Computed values

crystal, symmetry, system, method, remark, effective carrier density derived from the magnitude of the averaged Hall coefficient at 295 K [×10²² cm⁻³], Hall mobility per nm of mean free path at 295 K [cm2/V·s]
LaOs₂Si₂, I4/mmm, at the r2SCAN equilibrium geometry, r2SCAN+SOC + Boltzmann transport with a constant mean free path, the same calculation in r2SCAN missed its lab check; so anisotropic that a polycrystal's value can lie far from the mean, 2.08, 1.84
LuNi2B2C, I4/mmm, r2SCAN structure, PBEsol + Boltzmann transport with a constant mean free path, the same calculation in r2SCAN missed its lab check, 2.22, 2.86
ZrCuSn, Pnma, "r2SCAN cell and atomic positions, with c > a > b", r2SCAN+SOC + Boltzmann transport with a constant mean free path, the same calculation in r2SCAN missed its lab check; so anisotropic that a polycrystal's value can lie far from the mean, 1.13, 2.55
Li₂AgIn, F4̄3m, at the r2SCAN equilibrium geometry, r2SCAN+SOC + Boltzmann transport with a constant mean free path, the same calculation in r2SCAN missed its lab check, 9.27, 0.684
ZrCuSi, Pnma, "r2SCAN structure, axes b < a < c", PBEsol + Boltzmann transport with a constant mean free path, the same calculation in r2SCAN missed its lab check, 2.10, 1.54
YPb₂, Cmcm, "r2SCAN cell and atomic positions, with b > a > c", PBEsol + Boltzmann transport with a constant mean free path, the same calculation in r2SCAN missed its lab check, 15.5, 0.265
CaNiGe, P4/nmm, at the r2SCAN equilibrium geometry, r2SCAN+SOC + Boltzmann transport with a constant mean free path, the same calculation in r2SCAN missed its lab check; so anisotropic that a polycrystal's value can lie far from the mean, 6.01, 0.843
L10 PtZn, P4/mmm, at the r2SCAN equilibrium geometry, HSE06 + Boltzmann transport with a constant mean free path, the same calculation in r2SCAN missed its lab check, 4.87, 1.19
Sc₂Ru₁₂P₇, P6̄, at the r2SCAN equilibrium geometry, r2SCAN + Boltzmann transport with a constant mean free path, this method missed its lab check; so anisotropic that a polycrystal's value can lie far from the mean, 1.18, 1.96
Ru₂Al₃, I4/mmm, at the r2SCAN equilibrium geometry, HSE06 + Boltzmann transport with a constant mean free path, the same calculation in r2SCAN missed its lab check; so anisotropic that a polycrystal's value can lie far from the mean, 1.97, 1.84
La₂MgCu₂, P4/mbm, at the r2SCAN equilibrium geometry, HSE06 + Boltzmann transport with a constant mean free path, the same calculation in r2SCAN missed its lab check, 8.53, 0.445
full-Heusler Ni₂NbSn, -, at the r2SCAN equilibrium geometry, HSE06 + Boltzmann transport with a constant mean free path, the same calculation in r2SCAN missed its lab check; the lattice has imaginary phonons at 295 K in one or more functionals, 2.58, 1.97
Ba3Al2Ge2, Immm, "r2SCAN structure, axes a < b < c", r2SCAN+SOC + Boltzmann transport with a constant mean free path, the same calculation in r2SCAN missed its lab check; so anisotropic that a polycrystal's value can lie far from the mean, 1.85, 0.750
ThCr2Si2-type LaPd₂As₂, -, at the r2SCAN equilibrium geometry, r2SCAN + Boltzmann transport with a constant mean free path, this method missed its lab check, 1.82, 1.81
Nb2B3, Cmcm, "r2SCAN structure, axes c < a < b", PBEsol + Boltzmann transport with a constant mean free path, the same calculation in r2SCAN missed its lab check, 13.2, 0.441
KNb₄O₅F, P4/mmm, at the r2SCAN equilibrium geometry, HSE06 + Boltzmann transport with a constant mean free path, the same calculation in r2SCAN missed its lab check; so anisotropic that a polycrystal's value can lie far from the mean, 2.42, 0.647